O-vacancy defect near the interface between SiO2 and Si(111), depth 2.2 Å from interface 2 into amorphous SiO2, site bonded to 2 Si, EF at VBM(Si), relative to gas-phase O2 molecules | r²SCAN (remark: one site in one model; not checked against measurements) | defect formation energy in charge state 0 5.38 eV
corundum (alumina), Zr(Al) defect, minimum-energy configuration at every charge state | r²SCAN (remark: the supercell may bias an open shell's anisotropy; not checked against measurements) | lowest principal value of the force dipole tensor at defect charge q = -1, Fermi level at the top of the valence band (positive when it dilates the crystal) 13.6 eV | middle of the three eigenvalues of the elastic dipole P, charge state q = -1, Fermi level pinned at the VBM, P > 0 for expansion 28.6 eV | largest eigenvalue of the defect force-dipole tensor at charge -1, with the Fermi level at the valence band edge (positive when the defect expands the lattice) 28.6 eV
gas-phase dissociative electron attachment e⁻ + Mo(PMe3) → Mo⁻ + PMe3 | CCSD(T)//ωB97X-D3(BJ) (remark: not checked against measurements; a ground state's spin is unsure) | minimum energy thermochemically required for the reaction at 0 K -0.27 eV
interstitial H in amorphous In-Ga-Zn oxide (In:Ga:Zn = 3:1:1), 168-atom sample no. 5 | r²SCAN (remark: a learned potential made the glass; not checked against measurements; the RPA puts such levels lower in energy) | (+1/-1) transition level below the conduction band minimum (most stable site for each charge state, hydride only for charge -1) -1.12 eV | +1/-1 transition level depth below the conduction band edge, from the global-minimum site of each charge state -0.73 eV